HSE06 on r²SCAN geometries run on amorphous In-Ga-Zn-O (In:Ga:Zn = 4:1:1), O atom (bonded to 3 In at 2.05 to 2.14 Å), melt-quench model no. 4, without defects (remark: such values missed their lab check; a learned potential made the glass) finished: ¹⁷O NMR quadrupolar coupling parameter C_Q = 2.34 MHz
LAK on r²SCAN geometries run on amorphous InGaZnO4 (cooled at 3 K/ps), O atom (bonded to 2 In and 2 Zn; 3.95 Å from the defect) at interstitial H (charge +1; as a hydroxyl; nearest metals In at 2.3 Å, Zn at 2.4 Å, Zn at 2.4 Å, Ga at 2.7 Å and In at 2.8 Å) (remark: such values missed their lab check; a learned potential made the glass; includes a lasting rearrangement of the glass) finished: ¹⁷O NMR quadrupolar coupling parameter C_Q = -2.07 MHz
HSE06 on r²SCAN geometries run on amorphous In-Ga-Zn-O (In:Ga:Zn = 2:1:2), O atom (bonded to 3 In and 1 Zn at 2.05 to 2.28 Å), melt-quench model no. 1, without defects (remark: such values missed their lab check; a learned potential made the glass) finished: ¹⁷O NMR quadrupolar coupling parameter C_Q = 2.20 MHz
LAK on r²SCAN geometries run on amorphous Ga2O3, O atom (bonded to 3 Ga; 2.75 Å from the defect) at an O vacancy holding one H (charge -1; as H on metal; the missing O was bonded to 3 Ga; nearest metals Ga at 1.6 Å, Ga at 1.9 Å, Ga at 2.4 Å, Ga at 3.2 Å and Ga at 3.5 Å) (remark: such values missed their lab check; a learned potential made the glass; metals trap two of the electrons, and in HSE06 such forms are almost never as stable as charge +1; the sign means little, as η is near 1) finished: ¹⁷O NMR quadrupolar coupling parameter C_Q = -3.06 MHz
r2SCAN run on amorphous In-Ga-Zn oxide (In:Ga:Zn = 3:1:2), O atom (bonded to 3 In and 1 Zn; 3.56 Å from the defect) at interstitial H (charge -1; as a hydroxyl; nearest metals In at 2.6 Å, In at 2.6 Å, Ga at 2.7 Å, Zn at 2.8 Å and In at 3.1 Å) (remark: such values missed their lab check; a learned potential made the glass; it may ionize in a larger cell; metals trap two of the electrons, and in HSE06 such forms are almost never as stable as charge +1) finished: ¹⁷O NMR quadrupolar coupling parameter C_Q = 2.34 MHz, electric field gradient asymmetry parameter = 0.39